- LaSbTe3 (space group Pm): r2SCAN+rVV10 density ρ 6.62 g/cm³, decomposition energy ΔEd (compound minus competing phases) 54 meV atom⁻¹, energy of cohesion 3.88 eV per atom, electronic density of states at the Fermi level N(EF) 0.17 per eV per atom
- MgZn2Ga2P4 (space group R3m), no spin: r2SCAN+rVV10 E_form -0.46 eV per atom
- Sc3Hf2Co2Pd4In2Sb3 (space group I-4m2): r2SCAN+rVV10 bulk elastic modulus 118 GPa
- LaRuSi (space group P4/nmm): r2SCAN+rVV10 density ρ 6.98 g/cm³, decomposition energy ΔEd (compound minus competing phases) -29 meV atom⁻¹, energy of cohesion 6.08 eV per atom, electronic density of states at the Fermi level N(EF) 0.73 per eV per atom
- NbFe6Ga3Al2 (space group P2/m): r²SCAN density ρ 7.27 g/cm³, decomposition energy ΔEd (compound minus competing phases) 138 meV atom⁻¹, energy of cohesion 4.28 eV per atom, electronic density of states at the Fermi level N(EF) 0.44 per eV per atom
- InSbO4 (space group P21/c): r2SCAN+rVV10 E_form -1.79 eV per atom
- Sc2In2N3 (space group P-3m1), no spin: r²SCAN density ρ 5.20 g/cm³, energy of cohesion 5.11 eV per atom, electronic density of states at the Fermi level N(EF) 0.125 per eV per atom
- ZrFe4Al8 (space group I4/mmm): r²SCAN G-modulus 95 GPa, modulus of elasticity in tension 228 GPa
- Ga3SbSeS2 (space group Cm): r2SCAN+rVV10 bulk elastic modulus 53 GPa
- ReMnC (space group P63mc): r²SCAN E_form 0.12 eV per atom
- Ca3TiO5 (space group P1): r²SCAN mean atomic volume 13.9 A^3/atom
- BaNi4O8 (space group R-3m): spin-polarised G₀W₀@HSE06 (with r2SCAN+U's spin-orbit coupling added) conduction-band-edge exchange splitting ΔEex (G₀W₀/HSE06 + SOC) 0.00 eV, fundamental gap from one-shot GW on top of HSE06 including spin–orbit effects 2.01 eV, offset of the lowest unoccupied d level above the conduction band edge from HSE06-based G₀W₀ including spin-orbit coupling 0.00 eV